Simulation summary

Q: What does r2SCAN give for monoclinic GaAsSe [Pm]?
A: The incompressibility is 28 GPa.

Q: What does r2SCAN give for SrCa2H6 [Pnma]?
A: The incompressibility is 45 GPa.

Task: estimate the r²SCAN+rVV10 result for cubic TlSb [F-43m].
Answer: incompressibility 38 GPa

Task: estimate the PBEsol result for orthorhombic Co₂TaZr [Cmcm].
Answer: incompressibility 191 GPa

Task: estimate the r²SCAN+rVV10 result for trigonal SnInAs [P-3m1].
Answer: incompressibility 50 GPa

Q: What does r2SCAN give for BaLa2Se4 [I-42d]?
A: The incompressibility is 53 GPa.

Task: estimate the r²SCAN+rVV10 result for trigonal In₂BaGe₂As₂ [P-3m1].
Answer: incompressibility 55 GPa

Q: What does r²SCAN+U give for CuSiO3 [C2/c]?
A: The incompressibility is 165 GPa.

Task: estimate the r2SCAN result for Ca2LuY2Co5C5 [Pmmm].
Answer: incompressibility 113 GPa

Task: estimate the r²SCAN+rVV10 result for Hg4CdTe5 [P3m1].
Answer: incompressibility 43 GPa

Q: What does r²SCAN+U give for orthorhombic FeAgRbF₆ [Imm2]?
A: The incompressibility is 61 GPa.

Q: What does r2SCAN give for cubic Sn₇Co₃ [Im-3m]?
A: The incompressibility is 104 GPa.

Task: estimate the r²SCAN+rVV10 result for orthorhombic SnCdCaGeTe₄ [Pmmm].
Answer: incompressibility 49 GPa

Task: estimate the r2SCAN result for rhombohedral Al₄Ir₂Mn [R-3m].
Answer: incompressibility 168 GPa

Q: What does r²SCAN+U give for rhombohedral PdMn₃F₈ [R-3]?
A: The incompressibility is 109 GPa.

Task: estimate the r²SCAN+U result for Mn5O8 [R-3].
Answer: incompressibility 161 GPa

Task: estimate the r2SCAN result for hexagonal Mn₅Si₃C [P6₃/mcm].
Answer: incompressibility 159 GPa

Task: estimate the r2SCAN result for Ni2TeO6 [P312].
Answer: incompressibility 55 GPa

Task: estimate the r²SCAN+U result for trigonal MnBeO₂ [P3₁21].
Answer: incompressibility 170 GPa

Task: estimate the r2SCAN result for MnCo3Ni4Ge4 [Pnnm].
Answer: incompressibility 167 GPa

Task: estimate the r2SCAN result for tetragonal CrVTiC [P4/nmm].
Answer: incompressibility 177 GPa

Q: What does r2SCAN give for orthorhombic SnInV₄Nb₂ [Amm2]?
A: The incompressibility is 129 GPa.

Task: estimate the r2SCAN result for cubic InMn₂Li [Fm-3m].
Answer: incompressibility 61 GPa

Task: estimate the r2SCAN result for MoC [I41md].
Answer: incompressibility 368 GPa